When Al₉Pt₃Na₂ (space group Cmcm, #63) is calculated with r2SCAN, the resistivity at 300 K is 29.5 μΩ cm.
When GaZn₂AgO₄ (space group I4̄2m, #121) is calculated with r2SCAN's bands fitted to HSE06's (with spin-orbit coupling), the band gap of the bands used, in HSE06 with spin-orbit coupling is 1.59 eV.
When the (202̄1) facet of Zr₆N (space group P3̄1m, #162) is calculated with r2SCAN, the work function is 3.20 eV.
We ran r2SCAN on W₅Ge₃ (space group I4/mcm, #140) and found that its spin polarisation of the current, negative for the minority spin is 0.00 %, its lowest plasma frequency of any direction is 3.19 eV, its highest plasma frequency of any direction is 3.32 eV, its resistivity times mean free path is 17.2 10⁻¹⁶ Ω m², its resistivity times mean free path, along the best axis is 16.9 10⁻¹⁶ Ω m² and its resistivity times mean free path, along the worst axis is 17.7 10⁻¹⁶ Ω m².
When Al₃YN₄ (space group Cm, #8) is calculated with r2SCAN, the lattice thermal conductivity along a at 300 K by the Boltzmann equation in r2SCAN is 22.91 W/(m K), the lattice thermal conductivity along b at 300 K by the Boltzmann equation in r2SCAN is 43.18 W/(m K), the lattice thermal conductivity along c at 300 K by the Boltzmann equation in r2SCAN is 20.49 W/(m K), the free path beyond which half of the heat is carried at 300 K by the Boltzmann equation in r2SCAN is 59.0 nm, the mean lattice thermal conductivity with one isotope of each element at 300 K by the Boltzmann equation in r2SCAN is 28.43 W/(m K) and the share of the heat-carrying phonons' scattering that is by four-phonon collisions at 300 K by the Boltzmann equation in r2SCAN is 2.0 %.
When CrZn₃O₆ (space group P1̄, #2) is calculated with r2SCAN+rVV10, the magnetic moment is 0.00 μB/atom.
We ran r2SCAN+rVV10 on WSrN₃ (space group P1, #1) and found that its shear modulus is 62 GPa and its Young's modulus is 157 GPa.
When MgHgSn2As4 (space group I-4) is calculated with r2SCAN+rVV10, the magnetic moment is 0.00 μB/atom.
When Mo₂Ti₃Si₃ (space group Amm2, #38) is calculated with r2SCAN, the volume is 14.7 Å³/atom.
We ran derived from Berry phases for the Born charges (r2SCAN+U) on WZrO₄ (space group I4₁/amd, #141) and found that its largest principal Born charge of W is 4.99 e.
When Ga₂SiTe (space group I4̄2d, #122) is calculated with HSEsol, the calculated least direct gap is 1.46 eV, the calculated band gap with spin-orbit coupling is 1.17 eV, the density is 4.86 g/cm³ and the energy above competing phases is 29 meV/atom.
When the (101) facet of PdRhNb₆ (space group P4/mmm, #123) is calculated with r2SCAN, the surface energy is 2.49 J/m2.